DFT results

compound, system, method, d(Ru–O) of the reacting pair at the TS [Å], d(Ru–C) of the reacting pair at the TS [Å]
bare TiN(100), "reaction [CH3O3S]* + Ru(tmm)(CO)3 → [CH3O3S]Ru(tmm)(CO)2* + CO (Ru(tmm)(CO)3 = tricarbonyl(trimethylenemethane)ruthenium) at a full inhibitor layer of methanesulfonic acid (bound by MeSO3H → CH3SO3* + ½ H2; 5.6 per nm²), 1.78 nm² cell", r2SCAN+rVV10, 3.14, 3.06